Te substituting for Cu at the Σ5 (210)[001] symmetric tilt grain boundary in fcc Cu, one Te atom per 0.14 nm² of boundary, pulled along its normal at 0 K with the lateral lattice held, 30-site bicrystal 3.6 Å across at its narrowest with boundaries 12 Å apart, strain counted from the clean bicrystal's length / DFT (r2SCAN) / distance between the Cu-Te neighbours that the load stretches most (at 0% strain): 2.76 Å / largest void radius at 0% strain (measured to the nearest nucleus): 2.2 angstrom
aqueous Si(OH)-O at a corner of the cage Si4O6, whose other corners bear H, initial state, bond at the dash not yet attacked / B3LYP-D4/C-PCM / r(Si–O_leaving): 1.654 angstrom
Rh(hfac) adsorbed on Rh(111), hfac: hexafluoroacetylacetonate / r2SCAN+rVV10//rev-vdW-DF2 (remark: the same calculation in rev-vdW-DF2 missed its lab check; the slab's lower magnetic state isn't used) / ΔE_form, energy zero set by solid Rh and H2O, CH4, HF and H2 gases: 10.10 eV
gas-phase dissociative electron attachment e⁻ + TiCpH2 → TiH2 + Cp⁻ / CCSD(T)//ωB97X-D3(BJ) (remark: not checked against measurements) / thermochemical reaction threshold ΔE(0 K): 2.62 eV
removal of SiCl3 from gaseous Si(SiCl3)Cl to leave SiCl / CCSD(T)//ωB97X-D3(BJ) (remark: not checked against measurements) / energy required to break the bond at T = 0 K: 2.56 eV
reactant complex of the gas-phase abstraction Ru(PhEt)(chd) + OH → Ru(cyclo[C(CH2CH2)CHCHCHCHCH])(chd) + H2O, doublet; PhEt: ethylbenzene, chd: 1,3-cyclohexadiene / r2SCAN-D4//ωB97X-D3(BJ) (remark: not checked against measurements) / ΔH(298 K) relative to separated reactants: -142.6 kJ/mol
SiCl4 on an AlN(0001) slab with NH2 on three out of four top Al atoms and NH3 on the others, undissociated, 1.00 molecules/nm² / rev-vdW-DF2//r2SCAN+rVV10 (remark: not checked against measurements; the slab has an unscreened polarization field; at best metastable, as a reacted form is lower in r2SCAN+rVV10) / E_slab+ads − E_slab − E_ads,free: -0.35 eV
cubic yttria (Ia-3), Pt in an interstitial position / r2SCAN with HSE06 band edges (remark: a lower state may be missing; spin-orbit coupling matters here, and is left out; less sure for a partly filled d or f shell; the host's gap may be too narrow) / transition level ε(2+/0) measured from the VBM: 2.38 eV / transition level ε(2+/0) measured down from the CBM: 3.28 eV / transition level ε(0/2-) measured from the VBM: 3.86 eV / transition level ε(0/2-) measured down from the CBM: 1.79 eV
amorphous InGaZnO4 quenched at 270 K/ps, In atom (bonded to 5 O; 3.77 Å from the defect) at an O vacancy (charge +2; the missing O was bonded to 2 In and 1 Ga; nearest metals In at 2.6 Å, In at 2.6 Å, Zn at 2.8 Å, In at 2.9 Å and Ga at 3.1 Å) / LAK on r2SCAN geometries (remark: such values missed their lab check, which had only other elements; a learned potential made the glass) / C_Q (e²qQ/h) of ¹¹⁵In: 104 MHz
diamond cubic Si (Fd-3m), Sn on Si's site next to interstitial H, charge +1, Cs symmetry / PBEsol at r2SCAN's lattice / d(H–Si) at the defect (64-atom host supercell, 1 k-point): 1.555 angstrom
the reaction SiF3CH3* → CH3* + SiF3* on Si-terminated NbSi2(10-12) / optB88-vdW//rev-vdW-DF2 (remark: the same calculation in rev-vdW-DF2 missed its lab check; the surface itself rearranges; a much lower path may exist; DFT didn't follow the whole path) / activation energy from the adsorbed reactant: 1.25 eV / apparent activation energy relative to the gas-phase reactant: 0.85 eV
Rh(CH2CHCH2)3 + BH3 → RhH(CH2CHCH2)2 + BH2CH2CHCH2 (gas-phase ligand exchange) / ωB97X-D3(BJ) / entropy of the singlet transition state for step 1 of 2 relative to the separated reactants at 298 K and 1 bar: -164.7 J/(mol K) / ZPE correction to the TS enthalpy relative to the isolated reactants (singlet surface, step 1 of 2): 15.9 kJ/mol
removal of NiPr2 from gaseous ZnCl(NiPr2) to leave ZnCl / B2GP-PLYP-D3(BJ)//ωB97X-D3(BJ) (remark: not checked against measurements) / energy required to break the bond at T = 0 K: 3.07 eV
the gas-phase dissociative ionization e⁻ + Zn(O2CH) → Zn⁺ + O2CH + 2 e⁻ / r2SCAN-D4//ωB97X-D3(BJ) (remark: not checked against measurements) / thermochemical reaction threshold ΔE(0 K): 11.53 eV
gas-phase reaction Rh(allyl)(C2H4)2 + NH3 → Rh(NH2)(C2H4)2 + propene / ωB97M-V//PBE0-D3(BJ) (remark: not checked against measurements) / ΔH(298 K) of reaction: 108.1 kJ/mol / Gibbs free energy change of the reaction at 298 K and 1 bar: 96 kJ/mol / Gibbs free energy change of the reaction at 500 K and 1 bar: 88 kJ/mol / Gibbs free energy change of the reaction at 700 K and 1 bar: 80 kJ/mol
amorphous multicomponent oxide with In, Ga and Zn cations in a mole ratio of 2:3:1, Zn atom (neighbours O at 1.93, 2.02, 2.04, 2.05 and 2.28 Å; nearest metal Ga at 2.67 Å; 5.21 Å from the defect) at an O vacancy holding one H (charge 0; as H on metal; the missing O was bonded to 1 In, 1 Ga and 1 Zn; nearest metals In at 1.9 Å, Zn at 2.1 Å, Ga at 2.3 Å, In at 3.3 Å and In at 3.4 Å) / DFT (r2SCAN) (remark: a learned potential made the glass; it may ionize in a larger cell; this form is never the stable one in HSE06) / s-projected atomic spin population (PAW sphere): 0.003 electrons / atomic p spin population (PAW sphere): 0.003 electrons / n_d↑ − n_d↓ in the atom's PAW sphere: 0.001 electrons